Calculated properties

Crystal & Method & Remark & Result \\
\hline
tetragonal TaO2(100) deposited on hexagonal WS2(0001) & r2SCAN+rVV10 with HSE06 band edges & this method failed a lab check: a barrier's change between two metals on one substrate & Schottky barrier to the conduction band 0.534 eV; Schottky barrier to the valence band 0.970 eV \\
La(001) on YF3(010) & r2SCAN+rVV10 with HSE06 band edges & - & Schottky barrier to the conduction band 2.22 eV \\
cubic SrF2(110)/cubic BaSnO3(110) & r2SCAN+rVV10 & - & W_sep 0.913 J m⁻²; shortest interfacial contact distance 2.40 angstrom; dipole potential step across the interface -1.09 eV \\
La in the Ag matrix (T = 500 K) & r2SCAN & - & Gibbs energy of GB segregation -0.952 eV; segregation energy at the most favorable site -1.13 eV; solute misfit volume 19.2 Å³ \\